Simulation summary

crystal  symmetry  case  theory  result
BiSbO3  P41  -  DD-RSH-CAM with spin-orbit coupling  calculated bandgap difference (lowest direct − fundamental, DD-RSH-CAM) 0.18 eV
GeSiB2As4O13  P1, no. 1  -  HSE06 hybrid DFT  total (electronic + ionic) dielectric constant 4.2
ordered Mg0.375Cd0.625Se2  R-3, no. 148  temperature: 600, bands: hse06, carriers: holes, doping: 19  strained cells' stresses (r²SCAN+rVV10)  longitudinal modulus M passed to AMSET 95 GPa
Na2LiTaNb2O6  R3m  -  r2SCAN meta-GGA  cell volume per atom 10.7 Å3/atom
TiTaC2  P63/mmc, no. 194  -  r2SCAN meta-GGA  incompressibility 297 GPa
CrSiS3  P-31m, no. 162  -  r²SCAN+rVV10  largest local moment 2.76 μB; magnetization 0.00 T; energetic preference for ferromagnetism over the lowest-lying alternative ordering -40 meV per magnetic atom
HgNb6S8  P-3, no. 147  -  r2SCAN meta-GGA  E_f -1.21 eV atom⁻¹
Ga2BAsS2  P3m1, no. 156  -  HSE06 hybrid DFT  calculated band gap 2.10 eV
Ba3Sr2Ge2N6  C2/c  -  HSE06 hybrid DFT  cell volume per atom 19.0 Å3/atom
CsNbMoTe4  Pbcm  -  HSE06 hybrid DFT  E_f -0.67 eV atom⁻¹
ErHgSn  P63/mmc  (10-14) surface  r2SCAN meta-GGA  E_surf 0.85 J/m²
Cu2HgSiSe4  I-42m, no. 121  temperature: 300  Boltzmann equation in r²SCAN  directionally averaged lattice thermal conductivity κ_L at 300 K from the r2SCAN phonon BTE 1.36 W/(m·K); lattice thermal conductivity along the least conductive direction at 300 K (BTE, r2SCAN) 1.16 W/(m·K); κ_L anisotropy (max/min) at 300 K from the r²SCAN phonon BTE 1.26; mean relative phonon linewidth at 300 K (BTE, r2SCAN) 4.08 %; coherence fraction κ_C/(κ_P + κ_C) at 300 K from r2SCAN BTE calculations 7.50 %